α-cristobalite SiO2(101) with 4.9 F per nm², ligand transfer F* + HCOOH → HCOO* + HF, which hands HCOO to a top Si atom (originally bonded to 3 O and 1 F), 1.63 nm² cell
functional: transition-state theory on r2SCAN+rVV10
remark: this method missed its lab check on barriers; the products lie above the transition state
log10 r (r in s⁻¹ per free site) from the gas phase at 1 Torr, 150 °C: -3.9
log10 r (r in s⁻¹ per free site) from the gas phase at 1 Torr, 250 °C: -3.1
log10 r (r in s⁻¹ per free site) from the gas phase at 1 Torr, 350 °C: -2.4
log10 k (k in s⁻¹) at 150 °C, starting from the adsorbed state: 2.0
log10 k (k in s⁻¹) at 250 °C, starting from the adsorbed state: 3.7
log10 k (k in s⁻¹) at 350 °C, starting from the adsorbed state: 4.9

Ge(111), with one Br on each top Ge atom, etch step Br2(g) → Br (on a further Br) + Br (on the site's neighbour Br and a further Br), with none of the surface's bonds parted (the first reaction of Br2 near the Ge-Ge back bond of (*Ge)3GeBr), 1.25 nm² cell
functional: transition-state theory on RPBE//r2SCAN+rVV10
remark: r2SCAN+rVV10 missed its lab check on barriers; a lower path may exist; another bond may react more easily
log₁₀ of the barrier-crossing rate (s⁻¹ per free site) from the gas phase at 25 °C and 1 Torr: -39.5
log₁₀ of the barrier-crossing rate (s⁻¹ per free site) from the gas phase at 250 °C and 1 Torr: -21.7
log₁₀ of the barrier-crossing rate (s⁻¹ per free site) from the gas phase at 600 °C and 1 Torr: -12.1

clean GaP(001)-2×4 with mixed dimers, reaction H2O(g) → OH* + H* (dissociative adsorption; OH goes to the Ga atom and H to the P atom) at the two atoms of one dimer (bare Ga and bare P), lateral cell size 2.36 nm²
functional: transition-state theory on rev-vdW-DF2//r2SCAN+rVV10
remark: r2SCAN+rVV10 missed its lab check on barriers
log10 of the barrier-crossing rate in s⁻¹ per vacant site from the gas phase at 400 °C and 1 Torr: 1.5
log10 of the barrier-crossing rate in s⁻¹ per vacant site from the gas phase at 550 °C and 1 Torr: 1.8
log10 of the barrier-crossing rate in s⁻¹ per vacant site from the gas phase at 700 °C and 1 Torr: 2.0
log10 k for the surface reaction of the adsorbed reactant (k in s⁻¹, 400 °C): 7.9
log10 k for the surface reaction of the adsorbed reactant (k in s⁻¹, 550 °C): 8.6
log10 k for the surface reaction of the adsorbed reactant (k in s⁻¹, 700 °C): 9.1

clean β2(2×4)-reconstructed InAs(001), reaction AsH3(g) → AsH2* + H* (dissociative adsorption; AsH2 goes to the In atom and H to the As atom) at a threefold atom at the trench's edge and the dimer atom that it bears (bare In and bare As), lateral cell area of 2.96 nm²
functional: transition-state theory on RPBE//r2SCAN+rVV10
remark: r2SCAN+rVV10 missed its lab check on barriers
log10 r (r in s⁻¹ per free site), from the gas phase at 1 Torr and 400 °C: -4.5
log10 r (r in s⁻¹ per free site), from the gas phase at 1 Torr and 550 °C: -3.2
log10 r (r in s⁻¹ per free site), from the gas phase at 1 Torr and 700 °C: -2.2